Calculated properties

non-crystalline InGaZnO4, O atom (bonded to 2 In and 1 Ga; to 3 In and 1 Ga without the defect; 3.23 Å from the defect) at an O vacancy holding two H (charge +2; as one H on metal and a hydroxyl; the missing O was bonded to 2 Ga and 1 Zn; nearest metals Ga at 1.8 Å, Ga at 1.9 Å, Zn at 2.5 Å, Zn at 3.9 Å and Ga at 3.9 Å)
functional: DFT-r2SCAN
remark: such values missed their lab check; a learned potential made the glass
quadrupole coupling C_Q of ¹⁷O: 4.62 MHz
field-gradient asymmetry η: 0.31